Relaxed structures from a DFT study of C on As's site at the As core of the Frank partial of vacancy type in GaAs (F-43m)

They can include metastable forms and reference structures, such as a clean host or a free molecule. Learned potentials proposed many of the starting structures, and made any amorphous part.

The defect in the dipole's cell (As307CGa308, charge +1), relaxed in r2SCAN:
616
Lattice="21.3215 -21.2769 -1.8854 20.0624 21.2769 1.9412 0 0 16.0337" pbc="T T T"
Ga 10.277 -3.634 -0.056
Ga 26.283 -11.035 0.041
As 26.291 -8.58 0.037
Ga 21.701 -7.743 0.047
Ga 28.544 -7.626 0.023
As 33.073 -7.468 0.041
Ga 14.818 -7.367 0.043
Ga 7.865 -6.643 0.039
As 21.71 -5.299 0.043
As 28.519 -5.216 0.03
As 14.854 -4.929 0.03
Ga 24.012 -4.538 0.037
As 7.913 -4.171 0.027
Ga 30.561 -3.889 0.043
Ga 3.35 -2.953 0.03
As 24.106 -2.105 0.035
Ga 29.549 -1.703 0.041
Ga 19.567 -1.154 0.041
Ga 26.371 -1.226 0.024
As 3.489 -0.467 0.043
As 19.102 -18.338 0.093
Ga 21.486 -17.571 0.099
As 21.577 -15.108 0.076
Ga 23.931 -14.328 0.071
Ga 16.943 -14.089 0.075
As 23.965 -11.867 0.054
As 16.998 -11.621 0.062
Ga 19.343 -10.932 0.059
Ga 12.433 -10.388 0.071
As 19.376 -8.481 0.051
As 12.451 -7.928 0.076
Ga 35.276 -6.268 0.06
Ga 17.19 -4.266 0.068
As 35.281 -3.741 0.055
Ga 37.638 -2.852 0.06
As 17.24 -1.838 0.114
As 37.707 -0.354 0.052
As 12.974 1.618 0.437
Ga 15.416 2.03 0.415
Ga 9.437 7.592 1.814
As 14.108 7.662 1.949
As 9.523 10.04 1.886
Ga 11.691 11.322 1.928
As 22.84 -8.579 2.049
Ga 25.151 -7.763 2.043
Ga 11.329 -6.921 2.048
As 25.153 -5.313 2.04
As 11.358 -4.42 2.045
Ga 20.613 -4.433 2.047
Ga 27.415 -4.392 2.031
As 31.894 -4.292 2.048
Ga 13.764 -4.003 2.011
As 4.503 -3.829 2.031
Ga 6.891 -3.163 2.029
As 20.684 -2 2.049
As 27.736 -1.961 2.034
As 13.784 -1.573 1.986
Ga 22.992 -1.245 2.042
Ga 16.156 -0.678 2.039
As 7.162 -0.644 2.019
As 34.064 -0.31 2.044
Ga 4.797 0.322 2.021
Ga 31.872 0.993 2.032
As 22.986 1.181 2.046
Ga 25.294 1.955 2.035
As 4.94 2.825 2.024
As 32.157 3.478 2.023
Ga 34.541 4.036 2.025
As 25.308 4.363 2.03
Ga 27.652 4.933 2.024
Ga 20.82 5.259 2.042
As 7.337 6.197 1.959
As 34.65 6.526 2.011
As 27.729 7.367 2.009
As 20.842 7.711 2.005
Ga 30.107 7.873 2.009
Ga 23.156 8.466 2.004
Ga 16.359 8.592 1.981
As 30.129 10.333 1.997
As 23.188 10.915 1.988
As 16.315 11.029 1.964
Ga 25.527 11.602 1.991
Ga 18.622 11.869 1.974
As 25.562 14.052 1.978
As 18.64 14.324 1.962
Ga 20.98 15.107 1.97
As 21.043 17.567 1.962
As 22.672 -18.402 2.112
Ga 17.935 -17.484 2.097
As 25.113 -15.141 2.081
As 18.059 -15.003 2.079
Ga 20.418 -14.266 2.08
Ga 27.451 -14.28 2.064
As 20.475 -11.802 2.064
As 27.471 -11.785 2.056
As 13.548 -11.322 2.064
Ga 22.811 -11.036 2.059
Ga 15.898 -10.698 2.065
Ga 29.696 -10.65 2.05
As 15.923 -8.243 2.057
As 29.768 -8.183 2.05
Ga 18.269 -7.598 2.053
As 8.978 -7.539 2.05
Ga 31.9 -6.803 2.056
As 18.296 -5.159 2.051
Ga 34.057 -2.943 2.054
Ga 38.945 0.458 2.054
C 16.29 1.312 2.058
Ga 18.184 1.956 2.068
Ga 7.324 3.627 2.053
As 18.547 4.424 2.073
Ga 14.057 5.282 2.183
As 11.592 4.843 2.627
As 12.762 1.689 3.115
Ga 15.277 2.042 3.628
As 10.835 6.954 3.695
Ga 12.918 8.291 3.936
As 12.902 10.714 3.944
As 12.453 -7.91 4.027
Ga 28.519 -7.592 4.041
As 21.713 -5.3 4.048
As 28.506 -5.194 4.042
As 14.833 -4.868 4.043
Ga 24.015 -4.54 4.045
Ga 17.178 -4.244 4.022
Ga 30.562 -3.888 4.05
Ga 3.349 -2.957 4.029
As 24.107 -2.107 4.046
As 17.219 -1.816 3.985
Ga 29.551 -1.703 4.025
Ga 26.372 -1.229 4.045
Ga 19.551 -1.147 4.049
Ga 12.677 -0.625 3.979
As 3.495 -0.471 4.004
Ga 1.155 0.401 4
As 30.533 0.499 4.041
Ga 35.355 0.514 4.041
As 26.398 1.152 4.046
As 19.5 1.277 4.035
Ga 21.812 2.023 4.021
As 35.616 3.049 4.034
Ga 3.735 3.661 4.016
As 28.74 4.122 4.046
Ga 31.127 4.484 4.04
Ga 17.471 5.354 4.035
As 31.213 6.945 4.018
Ga 33.576 7.491 4.017
As 24.279 7.627 4.008
As 17.455 7.781 3.999
Ga 26.619 8.286 3.991
Ga 19.751 8.587 4.005
As 26.653 10.723 3.989
As 19.757 11.035 3.983
Ga 29.028 11.271 3.998
Ga 15.141 11.774 3.968
Ga 22.083 11.799 3.988
As 15.152 14.249 3.954
As 22.123 14.256 3.976
Ga 24.476 14.972 3.984
Ga 17.47 15.13 3.964
As 17.502 17.599 3.954
Ga 19.869 18.402 3.961
As 19.965 20.881 3.952
As 19.105 -18.34 4.106
Ga 21.49 -17.576 4.117
As 21.576 -15.112 4.089
Ga 23.93 -14.334 4.086
Ga 16.941 -14.095 4.08
As 23.958 -11.871 4.068
As 16.999 -11.627 4.065
Ga 26.271 -11.036 4.06
Ga 19.343 -10.934 4.066
Ga 12.44 -10.371 4.05
As 26.283 -8.579 4.052
As 19.378 -8.482 4.055
Ga 21.702 -7.744 4.052
As 33.082 -7.489 4.06
Ga 14.811 -7.32 4.053
Ga 7.868 -6.617 4.054
Ga 35.279 -6.273 4.07
As 7.913 -4.139 4.056
As 35.282 -3.744 4.057
Ga 10.28 -3.594 4.144
Ga 37.638 -2.851 4.069
As 37.707 -0.354 4.058
Ga 8.23 0.115 4.143
As 8.522 2.622 4.055
As 15.24 4.427 4.08
As 21.924 4.453 4.053
Ga 24.23 5.195 4.051
Ga 10.974 3.128 4.208
As 10.359 -1.159 4.765
Ga 28.613 1.831 4.799
As 7.353 6.147 5.928
Ga 9.588 7.279 5.868
As 14.012 7.452 5.938
As 9.617 9.836 5.873
Ga 29.723 -10.684 5.982
As 15.92 -8.253 6.043
As 29.777 -8.207 6.018
Ga 18.261 -7.589 6.047
As 25.153 -5.309 6.05
As 18.278 -5.148 6.027
As 11.411 -4.631 6.048
Ga 20.601 -4.447 6.047
Ga 27.413 -4.383 6.048
Ga 13.73 -3.926 6.036
As 4.467 -3.846 6.04
As 20.663 -2.016 6.049
As 27.753 -1.955 6.045
As 13.836 -1.458 6.021
Ga 22.973 -1.251 6.044
Ga 16.214 -0.992 6.037
Ga 4.655 0.341 6.036
Ga 31.932 0.873 6.043
As 22.917 1.175 6.025
As 16.026 1.402 5.986
Ga 25.204 1.914 6.029
Ga 18.375 2.105 6.046
As 4.952 2.824 6.015
As 32.155 3.415 6.032
Ga 7.371 3.611 6.044
Ga 34.526 4.026 6.036
As 25.347 4.344 6.034
Ga 27.677 5.066 6.029
As 34.648 6.518 6.024
As 27.715 7.465 6.015
As 20.865 7.738 6.009
Ga 30.11 7.894 6.015
Ga 16.255 8.496 5.99
Ga 23.177 8.486 6.01
As 30.138 10.351 6.004
As 23.197 10.929 5.994
As 16.286 10.963 5.972
Ga 11.699 11.29 5.955
Ga 25.541 11.596 5.998
Ga 18.596 11.836 5.983
As 25.572 14.052 5.989
As 18.628 14.301 5.97
Ga 20.97 15.095 5.976
As 21.04 17.559 5.965
As 22.695 -18.401 6.124
Ga 17.931 -17.484 6.104
As 25.135 -15.144 6.088
As 18.055 -15.003 6.087
Ga 20.413 -14.266 6.087
Ga 27.491 -14.311 6.071
As 20.472 -11.802 6.072
As 27.489 -11.807 6.051
As 13.537 -11.3 6.067
Ga 22.806 -11.033 6.068
Ga 15.895 -10.704 6.062
As 22.837 -8.577 6.058
Ga 25.146 -7.758 6.053
As 8.979 -7.556 6.054
Ga 11.362 -7.066 6.057
Ga 31.9 -6.805 6.056
As 31.894 -4.29 6.056
Ga 6.831 -3.162 6.058
Ga 34.072 -2.961 6.063
As 6.912 -0.633 6.079
As 34.123 -0.341 6.053
Ga 38.954 0.454 6.064
As 18.51 4.535 6.078
Ga 13.939 4.982 6.059
Ga 20.811 5.295 6.054
As 12.147 3.313 6.311
As 10.379 -1.163 7.299
Ga 28.609 1.833 7.271
As 10.777 6.719 7.905
As 12.897 10.608 7.949
Ga 28.538 -7.621 8.031
Ga 14.809 -7.357 8.038
As 28.515 -5.212 8.042
As 14.838 -4.916 8.009
Ga 24.009 -4.537 8.049
Ga 17.191 -4.308 8.046
As 7.916 -4.158 8.04
Ga 10.277 -3.6 7.951
Ga 3.35 -2.955 8.048
As 24.107 -2.104 8.043
Ga 26.371 -1.223 8.036
Ga 12.691 -0.554 8.032
Ga 8.323 0.188 7.959
Ga 1.155 0.402 8.041
As 30.528 0.501 8.04
As 26.392 1.157 8.023
As 19.559 1.268 8.028
Ga 21.861 2.019 8.043
As 35.615 3.046 8.04
Ga 3.775 3.658 8.024
As 28.739 4.127 8.015
As 21.927 4.453 8.048
Ga 31.127 4.486 8.019
Ga 24.232 5.195 8.021
As 31.213 6.947 8.017
Ga 33.571 7.507 8.02
As 24.276 7.626 8.019
As 17.45 7.777 7.997
Ga 12.864 8.135 7.953
Ga 26.616 8.281 8.036
Ga 19.747 8.584 8.002
As 26.645 10.716 8.013
As 19.753 11.03 7.989
Ga 29.016 11.261 8.007
Ga 15.12 11.738 7.97
Ga 22.078 11.794 7.995
As 15.146 14.227 7.962
As 22.113 14.249 7.984
Ga 24.462 14.961 7.987
Ga 17.465 15.121 7.97
As 17.504 17.595 7.961
Ga 19.876 18.402 7.969
As 19.99 20.882 7.961
As 19.104 -18.339 8.11
Ga 21.489 -17.572 8.116
As 21.576 -15.108 8.092
Ga 23.931 -14.33 8.084
Ga 16.941 -14.089 8.088
As 23.963 -11.868 8.069
As 16.997 -11.621 8.07
Ga 26.281 -11.036 8.053
Ga 19.34 -10.928 8.07
Ga 12.431 -10.389 8.083
As 26.288 -8.581 8.052
As 19.372 -8.476 8.054
As 12.446 -7.929 8.085
Ga 21.697 -7.744 8.059
As 33.084 -7.497 8.061
Ga 7.868 -6.631 8.055
Ga 35.279 -6.28 8.078
As 21.707 -5.301 8.051
Ga 30.559 -3.888 8.056
As 35.283 -3.749 8.073
Ga 37.638 -2.856 8.077
As 17.241 -1.89 8.058
Ga 29.549 -1.702 8.055
Ga 19.562 -1.162 8.061
As 3.491 -0.468 8.065
As 37.707 -0.357 8.07
Ga 35.356 0.512 8.065
As 8.58 2.785 8.071
Ga 17.387 5.349 8.085
Ga 14.972 2.121 8.158
Ga 10.78 4.146 8.197
As 15.099 4.521 8.159
As 12.606 1.776 8.889
Ga 9.508 7.511 9.822
As 9.554 9.977 9.901
Ga 11.709 11.282 9.946
Ga 29.692 -10.644 10.03
As 29.765 -8.18 10.049
Ga 27.41 -4.387 10.042
Ga 13.731 -4.106 10.024
As 4.502 -3.833 10.049
Ga 6.89 -3.169 10.048
As 27.732 -1.956 10.045
As 13.711 -1.705 9.998
As 7.168 -0.655 10.039
Ga 4.809 0.319 10.042
Ga 31.869 0.994 10.049
As 22.998 1.182 10.046
Ga 25.304 1.954 10.045
As 4.99 2.819 10.048
As 32.156 3.478 10.04
Ga 34.539 4.036 10.041
As 25.309 4.362 10.042
Ga 27.653 4.932 10.038
As 7.369 6.177 9.977
As 34.649 6.526 10.026
As 27.73 7.367 10.023
As 14.104 7.624 9.982
As 20.849 7.743 10.019
Ga 30.107 7.872 10.023
Ga 23.165 8.482 10.02
Ga 16.348 8.569 10.003
As 30.127 10.332 10.012
As 23.192 10.926 10.004
As 16.313 11.011 9.983
Ga 25.531 11.61 10.007
Ga 18.617 11.861 9.991
As 25.565 14.059 9.994
As 18.638 14.317 9.979
Ga 20.978 15.103 9.987
As 21.043 17.564 9.978
As 22.68 -18.402 10.124
Ga 17.933 -17.482 10.111
As 25.112 -15.143 10.09
As 18.057 -15.001 10.094
Ga 20.415 -14.262 10.094
Ga 27.449 -14.285 10.061
As 20.47 -11.796 10.078
As 27.471 -11.788 10.062
As 13.546 -11.325 10.077
Ga 22.807 -11.034 10.072
Ga 15.896 -10.701 10.072
As 22.836 -8.578 10.064
As 15.921 -8.249 10.053
Ga 25.146 -7.76 10.056
As 8.96 -7.559 10.065
Ga 18.269 -7.607 10.064
Ga 11.308 -6.956 10.062
Ga 31.9 -6.806 10.06
As 25.148 -5.31 10.054
As 18.295 -5.171 10.054
As 11.323 -4.469 10.053
Ga 20.612 -4.447 10.057
As 31.894 -4.294 10.059
Ga 34.056 -2.944 10.068
As 20.697 -2.012 10.051
Ga 23.005 -1.245 10.052
Ga 16.097 -1.078 10.059
As 34.061 -0.31 10.06
Ga 38.946 0.457 10.072
As 16.262 1.311 10.063
Ga 18.533 2.095 10.059
Ga 7.405 3.614 10.07
As 18.536 4.523 10.069
Ga 20.83 5.304 10.05
Ga 13.977 5.236 10.216
As 11.57 4.711 10.759
As 12.806 1.467 11.428
As 10.844 6.876 11.754
As 12.449 -7.929 12.043
Ga 28.515 -7.588 12.042
As 14.849 -4.935 12.046
Ga 3.351 -2.959 12.046
As 17.265 -1.902 12.043
Ga 29.549 -1.702 12.037
Ga 19.582 -1.167 12.049
As 3.5 -0.473 12.021
Ga 1.158 0.401 12.016
As 35.615 3.05 12.049
Ga 3.749 3.657 12.021
As 31.211 6.942 12.034
Ga 33.574 7.489 12.033
As 24.279 7.626 12.022
As 17.448 7.768 12.026
Ga 12.917 8.232 11.977
Ga 26.617 8.28 12.007
Ga 19.746 8.584 12.029
As 12.907 10.669 11.974
As 26.646 10.715 12.004
As 19.753 11.031 12.002
Ga 29.019 11.256 12.014
Ga 15.139 11.755 11.987
Ga 22.08 11.797 12.006
As 15.152 14.234 11.973
As 22.12 14.254 11.993
Ga 24.473 14.969 12
Ga 17.468 15.123 11.981
As 17.502 17.594 11.971
Ga 19.87 18.399 11.978
As 19.965 20.878 11.97
As 19.103 -18.338 12.119
Ga 21.487 -17.574 12.125
As 21.573 -15.109 12.101
Ga 23.927 -14.332 12.095
Ga 16.94 -14.092 12.095
As 23.955 -11.869 12.08
As 16.996 -11.624 12.08
Ga 26.268 -11.034 12.065
Ga 19.341 -10.93 12.085
Ga 12.436 -10.385 12.067
As 26.28 -8.577 12.062
As 19.373 -8.477 12.077
Ga 21.7 -7.745 12.07
As 33.078 -7.481 12.069
Ga 14.816 -7.37 12.066
Ga 7.857 -6.639 12.071
Ga 35.278 -6.271 12.083
As 21.71 -5.301 12.065
As 28.502 -5.19 12.052
Ga 24.013 -4.539 12.062
Ga 17.2 -4.319 12.065
As 7.896 -4.165 12.074
Ga 30.559 -3.887 12.058
As 35.281 -3.743 12.072
Ga 37.637 -2.852 12.084
As 24.108 -2.106 12.063
Ga 26.375 -1.23 12.062
Ga 12.709 -0.841 12.069
As 37.705 -0.354 12.073
As 30.528 0.501 12.058
Ga 35.354 0.515 12.055
As 26.387 1.152 12.071
As 19.592 1.263 12.076
Ga 21.885 2.02 12.054
Ga 15.11 2.087 12.051
As 8.588 2.595 12.13
As 28.737 4.12 12.062
As 21.926 4.454 12.056
Ga 31.124 4.483 12.056
Ga 24.231 5.195 12.062
Ga 17.463 5.338 12.094
Ga 10.265 -3.655 12.163
Ga 8.241 0.098 12.164
As 15.197 4.473 12.152
Ga 11.092 2.925 12.413
As 10.352 -1.234 12.788
Ga 28.605 1.83 12.82
Ga 9.519 7.347 13.832
As 7.326 6.154 13.937
As 9.59 9.881 13.869
Ga 29.701 -10.655 13.986
As 29.77 -8.185 14.027
As 13.912 -1.618 14.03
As 4.948 2.825 14.031
As 32.153 3.416 14.049
Ga 27.674 5.063 14.045
As 34.647 6.519 14.041
As 14.008 7.435 14.017
As 27.712 7.461 14.032
As 20.871 7.736 14.026
Ga 30.107 7.887 14.032
Ga 16.261 8.487 14.026
Ga 23.181 8.484 14.026
As 30.133 10.342 14.021
As 23.194 10.925 14.012
As 16.285 10.955 13.997
Ga 11.689 11.302 13.958
Ga 25.537 11.587 14.015
Ga 18.596 11.832 14.004
As 25.561 14.04 14.007
As 18.627 14.298 13.989
Ga 20.969 15.093 13.994
As 21.04 17.558 13.983
As 22.682 -18.4 14.135
Ga 17.931 -17.481 14.12
As 25.122 -15.14 14.101
As 18.055 -14.999 14.104
Ga 20.414 -14.264 14.104
Ga 27.471 -14.298 14.082
As 20.472 -11.8 14.09
As 27.479 -11.796 14.062
As 13.537 -11.302 14.087
Ga 22.808 -11.033 14.085
Ga 15.897 -10.711 14.086
As 22.838 -8.576 14.076
As 15.922 -8.262 14.074
Ga 25.148 -7.758 14.07
As 8.973 -7.571 14.072
Ga 18.263 -7.596 14.085
Ga 11.358 -7.092 14.077
Ga 31.894 -6.789 14.064
As 25.153 -5.309 14.068
As 18.283 -5.155 14.09
As 11.415 -4.663 14.071
Ga 20.606 -4.45 14.07
Ga 27.416 -4.388 14.065
As 31.89 -4.277 14.067
Ga 13.763 -4.053 14.056
As 4.467 -3.847 14.059
Ga 6.834 -3.173 14.079
Ga 34.07 -2.955 14.076
As 20.67 -2.019 14.068
As 27.753 -1.959 14.064
Ga 22.979 -1.251 14.066
Ga 16.265 -1.04 14.082
As 6.922 -0.637 14.103
As 34.123 -0.338 14.069
Ga 4.66 0.341 14.051
Ga 38.953 0.456 14.078
Ga 31.93 0.874 14.059
As 22.918 1.174 14.085
Ga 25.205 1.912 14.068
Ga 18.472 2.095 14.081
Ga 7.362 3.615 14.062
Ga 34.525 4.027 14.052
As 25.345 4.341 14.05
As 18.541 4.528 14.109
Ga 20.834 5.295 14.067
As 16.153 1.359 14.158
Ga 14.076 4.972 14.244
As 12.124 3.401 14.754
As 10.356 -1.205 15.311
Ga 28.61 1.833 15.294
Ga 12.696 -0.759 15.948
As 10.675 6.881 15.883
Ga 8.321 0.215 15.985
Ga 3.753 3.662 16.03
As 28.738 4.127 16.033
Ga 31.126 4.485 16.038
Ga 24.234 5.19 16.04
As 31.212 6.946 16.036
Ga 33.571 7.505 16.039
As 24.274 7.62 16.037
As 17.476 7.789 16.022
Ga 12.843 8.186 15.984
Ga 19.769 8.59 16.024
As 12.878 10.645 15.965
As 26.641 10.709 16.031
As 19.761 11.034 16.009
Ga 29.012 11.25 16.025
Ga 15.117 11.749 15.987
Ga 22.084 11.796 16.014
As 15.144 14.235 15.977
As 22.114 14.25 16.002
Ga 24.462 14.959 16.005
Ga 17.465 15.124 15.987
As 17.503 17.597 15.977
Ga 19.875 18.403 15.985
As 19.989 20.882 15.975
Ga 1.151 0.403 16.053
As 30.53 0.5 16.058
Ga 35.356 0.514 16.081
As 26.397 1.155 16.054
As 19.516 1.269 16.125
Ga 21.824 2.017 16.101
As 8.555 2.852 16.111
As 35.615 3.048 16.057
As 21.932 4.447 16.067
Ga 17.493 5.371 16.15
Ga 26.613 8.275 16.054
As 15.261 4.452 16.266
Ga 10.61 4.449 16.368
